At the PET-OMat-S (machine-learned potential) level, Nb3Co3GeSi2 [P-6, hexagonal] (remark: without LO-TO splitting) shows a highest optical phonon frequency at Γ of 408 cm⁻¹.
According to PET-OMat-S (machine-learned potential), Pt5Ni4Co [P4/mmm, tetragonal] (remark: without LO-TO splitting) has a highest optical phonon frequency at Γ of 235 cm⁻¹.
At the rVV10 level, C5H9F4Hg2NO2 [P1, triclinic] (remark: without LO-TO splitting) shows a highest optical phonon frequency at Γ of 3209 cm⁻¹.
According to DFT-PBEsol, NiFe [Pm-3m, cubic] (remark: without LO-TO splitting) has a highest optical phonon frequency at Γ of 221 cm⁻¹.
According to MACE-MPA-0+D3(BJ) (machine-learned potential), Hf3SSe5 [P31m, trigonal] (remark: without LO-TO splitting) has a highest optical phonon frequency at Γ of 288 cm⁻¹.
According to PET-OMat-S (machine-learned potential), MgCd3Nb4Bi4 [Amm2, orthorhombic] (remark: without LO-TO splitting) has a highest optical phonon frequency at Γ of 223 cm⁻¹.
At the PET-OMat-S (machine-learned potential) level, FeCo9Pd2 [P3m1] (remark: without LO-TO splitting) shows a highest optical phonon frequency at Γ of 275 cm⁻¹.
According to DFT-PBEsol, Fe5BGe2 [I4/mcm, tetragonal] (remark: without LO-TO splitting) has a highest optical phonon frequency at Γ of 501 cm⁻¹.